Simulation summary

[BLYP] Li2NbSe2 (space group P-4m2, #115), +1.6% biaxial strain in the (001) plane: electronic DOS in a window of about ±0.2 eV centered on the Fermi energy = 0.929 states/eV per atom, strain energy = 1.961 meV per atom, ⟨σ∥⟩ (tension positive) = 0.855 GPa
[DFT-PBE] Sb4ScY (space group Amm2, #38), at 1.5 GPa: electronic DOS in a window of about ±0.2 eV centered on the Fermi energy = 0.539 states/eV per atom
[vdW-DF] CSi7 (space group R3m, #160): electronic DOS in a window of about ±0.2 eV centered on the Fermi energy = 0.036 states/eV per atom
[LDA+U] LaLu2O6Ti (space group P3m1, #156): electronic DOS in a window of about ±0.2 eV centered on the Fermi energy = 0.231 states/eV per atom, spin polarization around the Fermi energy = 80.74 %, largest single-site spin moment (m_max) = 0.742 μB
[SCAN] S2Se2SnTi (space group Pm, #6): electronic DOS in a window of about ±0.2 eV centered on the Fermi energy = 0.193 states/eV per atom
[DFT-PBEsol] S4SnV, 2D sheet, -1% uniaxial strain in its plane, at right angles to a shortest lattice vector: electronic DOS in a window of about ±0.2 eV centered on the Fermi energy = 0.418 states/eV per atom, spin polarization around the Fermi energy = 53.10 %, largest single-site spin moment (m_max) = 0.704 μB, strain energy = 0.787 meV per atom, 2D uniaxial stress σ (positive in tension) = -0.732 N/m
[DFT-PBEsol] cubic magnesium stannide: electronic DOS in a window of about ±0.2 eV centered on the Fermi energy = 0.088 states/eV per atom
[PBE+SOC] MoReS4, 2D sheet, +1% uniaxial strain in its plane, at right angles to a shortest lattice vector, other dimensions held: electronic DOS in a window of about ±0.2 eV centered on the Fermi energy = 0.562 states/eV per atom
[optB88-vdW] Mo3P2Ru3 (space group Pm, #6), at 6 GPa: electronic DOS in a window of about ±0.2 eV centered on the Fermi energy = 0.749 states/eV per atom
[rSCAN] Al2AsIn2Sb3 (space group Imm2, #44): electronic DOS in a window of about ±0.2 eV centered on the Fermi energy = 0.439 states/eV per atom
[DFT-r2SCAN] C3Ge2Si4Sn (space group P3m1, #156), at 5 GPa: electronic DOS in a window of about ±0.2 eV centered on the Fermi energy = 0.132 states/eV per atom
[revTPSS] AlCu (space group P-1, #2): electronic DOS in a window of about ±0.2 eV centered on the Fermi energy = 0.214 states/eV per atom
[DFT-PBE] h-Al2Ti, -1% uniaxial strain along [010]: electronic DOS in a window of about ±0.2 eV centered on the Fermi energy = 0.447 states/eV per atom, strain energy = 0.895 meV per atom, stress along the uniaxial loading direction (positive for tension) = -1.788 GPa
[DFT-PBE] I2MoP2W (space group P-6m2, #187): electronic DOS in a window of about ±0.2 eV centered on the Fermi energy = 0.700 states/eV per atom
[DFT-PBEsol] body-centered cubic molybdenum, +0.8% biaxial strain in the (001) plane: electronic DOS in a window of about ±0.2 eV centered on the Fermi energy = 0.622 states/eV per atom, mean Fermi velocity ⟨vF⟩ = 7.907 10⁵ m/s, strain energy = 3.446 meV per atom, ⟨σ∥⟩ (tension positive) = 4.394 GPa
[DFT-PBEsol] tin (Sn) (space group P63/mmc, #194) (remark: doubtful): electronic DOS in a window of about ±0.2 eV centered on the Fermi energy = 0.051 states/eV per atom
[SCAN] MoSi2Zr (space group Pmm2, #25): electronic DOS in a window of about ±0.2 eV centered on the Fermi energy = 0.442 states/eV per atom, mean Fermi velocity ⟨vF⟩ = 5.634 10⁵ m/s
[TPSS] niobium nitride (NbN) (space group P63mc, #186): electronic DOS in a window of about ±0.2 eV centered on the Fermi energy = 0.275 states/eV per atom, mean Fermi velocity ⟨vF⟩ = 3.210 10⁵ m/s
[WC] AgAu (space group Pm-3m, #221): electronic DOS in a window of about ±0.2 eV centered on the Fermi energy = 0.288 states/eV per atom, energy per atom referenced to the CuPt-type structure = 19.37 meV per atom
[DFT-PBE] Ta3NbC4 (space group Pmmm), +1.5% uniaxial strain along [001] (remark: doubtful: the k-mesh, or the interpolation on it, may be too coarse): electronic DOS in a window of about ±0.2 eV centered on the Fermi energy = 0.320 states/eV per atom
[PBE+D3(BJ)] PdSeTe (space group P3m1, #156), -1.5% biaxial strain in the (0001) plane: electronic DOS in a window of about ±0.2 eV centered on the Fermi energy = 0.469 states/eV per atom, strain energy = 3.788 meV per atom, ⟨σ∥⟩ (tension positive) = -1.890 GPa
[SCAN] Al2Si2Sr (space group P-3m1, #164): electronic DOS in a window of about ±0.2 eV centered on the Fermi energy = 0.088 states/eV per atom
[DFT-r2SCAN] Hf2Pb3C3Sn2 (space group R3m), at 6 GPa: electronic DOS in a window of about ±0.2 eV centered on the Fermi energy = 0.465 states/eV per atom
[r2SCAN+rVV10] NiPdGe2 (space group Pmn21), -1.5% biaxial strain in the (001) plane: electronic DOS in a window of about ±0.2 eV centered on the Fermi energy = 0.290 states/eV per atom